First-principles data

1. initially bare Si0.5Ge0.5(100), with buckled dimers (p(2×2)), after adsorbing 13.1 F per nm², reaction F(g) → F(surface), cell area 1.23 nm²: rev-vdW-DF2//r²SCAN+rVV10 (remark: r2SCAN+rVV10 missed its lab check on metals; a rebuilt layer, which a real surface needn't reach; one random arrangement of the alloy) ΔEr averaged over coverage from 0 to this value -5.32 eV
2. hydroxylated monoclinic HfO2(001) surface bearing 7.6 bridging OH/nm², after 3.8 OH/nm² were substituted by Br, reaction OH(surface) + HBr(g) → Br(surface) + H2O(g), cell area 1.05 nm²: r²SCAN+rVV10 (remark: not checked against measurements) ΔEr averaged over coverage from 0 to this value -0.01 eV, mean reaction energy between 1.9 nm⁻² and this coverage -0.01 eV